First-principles data

formula; symmetry; system; theory; remark; mean electronic relative permittivity
trigonal ordered AlTe0.5Se0.25S0.25; P3m1, #156; +1.6% biaxial (0001) strain at constant perpendicular cell length; PBE+D3(BJ); doubtful; 7.541